Calculated properties

* ZrSiTe, sheet, +3% uniaxial strain along a shortest lattice vector: r2SCAN meta-GGA uniaxial stress (tension positive) 5.123 N/m